formula & system & functional & remark & surface binding energy of the solute relative to a substitutional site in bulk Al, negative for binding, for the site inherited from the cleaved boundary [eV] \\
\hline
Zr solute atom at the Σ3 (111) symmetric tilt grain boundary about [11̄0] in fcc Al & one segregated atom for every 0.83 nm² of boundary & r²SCAN & not checked against measurements; may depend on the cell's size & 0.06 \\